First-principles data

Formula; System; Functional; Remark; Shortest bond length Si-O [Å]; Longest bond length Si-O [Å]; Bond length Si-Cl (to the adsorbate) [Å]
dehydrated a-SiO2 surface carrying free OH groups (1.4 per nm²) alongside strained, exposed Si atoms; "surface Si atom (bonded to 4 O, and to Cl of the adsorbate; 1.5 Å below the adsorbate-free surface's top heavy atom) beside intact adsorbed MoOCl4, surface coverage 0.69 nm⁻²"; r2SCAN+rVV10; "one small patch, and a learned potential made the glass; the surface is metastable, as it has a lower form; at best metastable, as a reacted form is lower"; 1.66; 1.90; 2.24